Computed values

Hf2Ni (I4/mcm, no. 140), (1 0 1) face, 10.0 Å film | HSE06 | work function φ 3.57 eV
Ta3Nb4Rh, (110) slab, about 9 Å thick | PBEsol | work function φ 4.62 eV
Sr7Ca3 (P-1), (100) surface, 11.1 Å film | r2SCAN+D3(BJ) | work function φ 2.52 eV
Ti6MoCu (I4/mmm, no. 139), (1 0 0) face, 8.6 Å film | PBEsol | work function φ 4.06 eV